First-principles data

crystal  space group  system  functional  remark  result
1H-CaAlSi  -  -  r2SCAN  -  ΔEf -0.45 eV/atom
Cs8(NO2)(N3)7  P42cm  (100) surface  r2SCAN  -  E_surf 0.16 J/m²
tetragonal Ta₂W₃Zn  P4/nmm  -  r2SCAN  the magnetic order is undecided  net magnetization 0.07 Bohr magnetons per atom
orthorhombic AgZnF₃  Pnma  -  HSE06  -  net magnetization 0.00 Bohr magnetons per atom
trigonal Ho₂ScHfRe₆Os₂(10-10) surface  P3m1  -  r2SCAN  -  E_surf 2.50 J/m²
monoclinic ordered Mg₀.₅Zn₀.₅BeTe₂  P2/m  -  HSE06 with spin-orbit coupling where it matters, averaged at 300 K, over all directions  -  avg. mh* at the HSE06 level 0.65 m0
cubic Ti₃Fe₄Si  Im-3m  -  r2SCAN  -  weighted surface energy γ̄ (Wulff shape) 2.95 J/m²; degree of flatness of the equilibrium particle shape 1; crystal elongation from the Wulff construction 1; sphericity Ψ of the equilibrium particle shape 0.95; energy of formation of a 5 nm nanocrystal -0.049 eV/atom
tetragonal V₂CuGa₄(100) surface  P4/mbm  slab: large  learned potential, on a structure that it relaxed and DFT didn't  -  H adsorption energy from a machine-learned potential (geometry optimized with that potential, not DFT) -0.90 eV; S adsorption energy from a machine-learned potential (geometry optimized with that potential, not DFT) -2.50 eV; E_ads(H) − E_ads(S) from an MLIP (MLIP-relaxed structure, no DFT relaxation) 1.59 eV
monoclinic W₃Al₂Si₄(001) surface  C2  -  the study of adsorption in HSE06 (starting from r2SCAN's structures)  -  H adsorption energy (HSE06) -0.68 eV; N adsorption energy (HSE06) -1.37 eV; E_ads(H) − E_ads(N) (HSE06) 0.70 eV
monoclinic La₃TaN₄  C2/m  -  r2SCAN  -  shear modulus μ 88 GPa; modulus of elasticity in tension 220 GPa
zeta-V₂O₅(201) surface  C2/m  -  r2SCAN  -  E_surf 0.17 J/m²
rhombohedral Ag₃Mo₂O₈  R-3m  -  r2SCAN  -  average volume per atom 14.7 Å³/atom